First-principles data

According to HSE06, Ga-site Ca paired with Ga-site Ge (Ca_Ga–Ge_Ga) in monoclinic Ga2O3 (charge +1, spin 1/2, on the Ga site with 4 O at a mean 1.84 Å and the Ga site with 6 O at a mean 2.00 Å, about C1 symmetry, nucleus: Ga with 4 O at 1.81 to 1.91 Å, 1.91 Å from the atom with the most spin) has a quadrupole coupling eQVzz/h of ⁶⁹Ga of 37.4 MHz, a field-gradient asymmetry η of 0.21, a net spin on the atom (in its Voronoi cell) of -0.005 electrons, a net s spin on the atom (in its PAW sphere) of -0.004 electrons, a net p spin on the atom (in its PAW sphere) of -0.009 electrons and a net d spin on the atom (in its PAW sphere) of 0.005 electrons.

According to HSE06, Ga-site Ca paired with Ga-site Sn (Ca_Ga–Sn_Ga) in Ga1 N1 (charge +1, spin 1/2, about C1 symmetry, nucleus: Ga with 4 N at 1.92 to 1.99 Å, 1.99 Å from the atom with the most spin) has a quadrupole coupling eQVzz/h of ⁶⁹Ga of 26.8 MHz, a field-gradient asymmetry η of 0.35, a net spin on the atom (in its Voronoi cell) of -0.006 electrons, a net s spin on the atom (in its PAW sphere) of -0.005 electrons, a net p spin on the atom (in its PAW sphere) of -0.011 electrons and a net d spin on the atom (in its PAW sphere) of 0.008 electrons.